Simulation summary

r2SCAN+rVV10 run on C4H6AgN3(110) surface in I-42d, no. 122, top layer H, then H, half a layer of C, H, N, C, H, CN, half a layer of C, NH, AgH and H, from the bulk band edges finished: EA = 2.53 eV
DFT-r2SCAN run on MgZn2S3 in Imm2, (132) surface, ending in MgZn2S3 over MgZn2S3, from the bulk band edges finished: EA = 3.38 eV
r2SCAN+rVV10 run on Gd2(C3H2O6)3·6H2O(01-12) surface in R32, no. 155, top layer O (out of HO), then H (out of HO) and CHO, from the bulk band edges finished: EA = 2.65 eV
r2SCAN+rVV10 run on Cl1 K3 O1(010) surface in Pnma, no. 62, top layer K, then O, from the bulk band edges finished: EA = 1.03 eV
DFT-HSE06 run on Ba1 Mg1 Si1(001) surface in Pnma, no. 62, top layer Ba, then Si, from the bulk band edges (remark: The ionisation energy lies outside the usual range, so it may be wrong) finished: EA = 0.92 eV
DFT-HSE06 run on Ba2 Mg12 Sn7(11-20) surface in P-3, no. 147, top layer Mg, then Sn, from the bulk band edges finished: EA = 3.47 eV
DFT-HSE06 run on K2Sn2O3 in I213, (211) surface, ending in O (out of KSnO) over Sn, from the bulk band edges finished: EA = 1.51 eV
DFT-r2SCAN run on C3 N6 Y2(11-20) surface in R-3c, no. 167, top layer CN2 (out of CN4), then 2 N (out of CN4) and 2 C, from the bulk band edges finished: EA = 2.87 eV
DFT-HSE06 run on C4H6Mn2O6(010) surface in P21/c, no. 14, top layer O (out of H2O), then 2 H (out of H2O), O, C, Mn, C, HO, HO, C, Mn, C, O, H2O, H2O and O, from the bulk band edges finished: EA = 0.90 eV
DFT-r2SCAN run on Ga1 Mo4 Se4 Te4(100) surface in F-43m, no. 216, top layer Te2Se2, then 2 Mo, from the bulk band edges finished: EA = 4.85 eV
r2SCAN+rVV10 run on MgCd3Se4 in P-43m, (110) surface, ending in MgCdSe2 over Cd2Se2, from the bulk band edges finished: EA = 4.57 eV
DFT-HSE06 run on Br9 K3 Mo2(10-10) surface in P63/m, no. 176, top layer half a layer of KBr, then Br, from the bulk band edges finished: EA = 2.74 eV
DFT-HSE06 run on Ag1 B1 S2(103) surface in I-42d, no. 122, top layer half a layer of S, then Ag, from the bulk band edges finished: EA = 3.44 eV
DFT-r2SCAN run on ordered Mg0.5Hg0.5S(01-18) surface in R3m, no. 160, top layer MgS (out of MgHgS2), then MgHgS2, from the bulk band edges finished: EA = 5.03 eV
r2SCAN+rVV10 run on Ba2 Cl1 P7(010) surface in P21/m, no. 11, top layer half a layer of P, then P, Ba2P3Cl, P, 2 P and P, from the bulk band edges finished: EA = 3.26 eV
DFT-r2SCAN run on Ca3La2Si4 in P21/c, (100) surface, ending in Si over La, from the bulk band edges finished: EA = 4.25 eV